Simulation summary

RPBE gives Cu diffusion along the Σ7(321)[-111] STGB in fcc Rh (remark: the same calculation in r2SCAN missed its lab check; may depend on the cell's width) an activation energy in the easiest direction minus the bulk value of -1.49 eV and a difference between grain-boundary and bulk activation energies plus segregation energy (lowest-barrier direction) of -1.66 eV.